Calculated properties

Formula	Space group	Case	Functional	Remark	Ionisation energy [eV]
VMoNbS6	-	neutral sulfur vacancy (next to 1 Mo and 2 Nb) in a sheet, 27-atom cell	HISS	doubtful	6.5
(001)-oriented NiTi2O5 surface	Cmcm, No. 63	14.8 Å film	LDA+U	-	5.7
(101)-oriented AuAlS2 surface	P42/m, No. 84	8.3 Å film	PBEsol	-	6.2
MgPSe3	-	selenium-site bismuth in a sheet, 1 in 24	LDA	doubtful	5.4
Sb2STe2	-	neutral sulfur vacancy (6-fold site) in a sheet, 40-atom cell	rSCAN	doubtful: the cells may differ in a second way, such as a distortion that only some of them made, so their differences needn't come from the stated change	5.5
InGa2TeSe2	Cm, No. 8	2D sheet, 1 layer	r²SCAN+D3(BJ)-ATM	doubtful	5.5
(11-20)-oriented PbCd2STe2 surface	P3m1, No. 156	4.7 Å film	HSE06	-	5.8
(010)-oriented Cu2HgGeS3Se surface	Cm, No. 8	3.9 Å film	r²SCAN	-	6.0
KAg2PSe4	I-42m	(100) surface, 10.3 Å film	r²SCAN+rVV10	-	4.8
(110)-oriented BaNb2O6 surface	C2/m, No. 12	10.8 Å film	LDA	-	6.8
(11-20)-oriented SrAgP surface	P63/mmc, No. 194	6.5 Å film	HSE06	-	4.3
(010)-oriented KNaPdS2 surface	Cmc21, No. 36	11.0 Å film	PBEsol	-	3.6
(11-20)-oriented Sr2CuO2Br surface	R-3m, No. 166	8.0 Å film	PBEsol+U+D3	-	3.4
CaHgSn	P63mc	(11-20) surface, 9.6 Å film	r²SCAN	-	3.6
(010)-oriented Rb2AuCuTe2 surface	C2/m, No. 12	8.1 Å film	HISS+SOC	-	3.8
(110)-oriented Zn2CdS3 surface	Cmc21, No. 36	17.5 Å film	HSE06@PBE	-	6.8